According to MACE-MPA-0 (machine-learned potential), Na2BeGeCl6 (space group R3, No. 146) has a volume per atom of 27.1 Å^3/atom. At the r2SCAN level, a TiRhCoZn(110) slab (space group F-43m, No. 216) (film 10.4 angstroms in thickness) shows an average nearest-neighbor distance of 2.473 Å, a film thickness (nucleus to nucleus) of 8.800 Å and a minimum interatomic distance of 2.389 Å. According to HSE06, a LiLuTe2(11-20) slab (space group R-3m, No. 166) (film 10.5 angstroms in thickness) has an average nearest-neighbor distance of 2.877 Å, a film thickness (nucleus to nucleus) of 8.914 Å and a minimum interatomic distance of 2.796 Å. At the vdW-DF2 level, a neutral H interstitial in W3Ge (space group Pm-3n) (32-atom cell) shows an electronic density of states near the Fermi level (within about 0.4 eV) of 0.474 states/eV per atom.